1. α-aluminium oxide, Ga-for-Al substitution paired with a C-for-O substitution (Ga_Al–C_O), charge -1, C1 symmetry, atom: the defect's C, with 1 Ga and 3 Al as neighbours: r2SCAN on-site force constant along the stiffest axis (all other atoms fixed) 36.9 eV/Å², on-site IFC (intermediate axis, other atoms fixed) 27.5 eV/Å², smallest eigenvalue of the on-site force-constant matrix with all other atoms held fixed 13.0 eV/Å²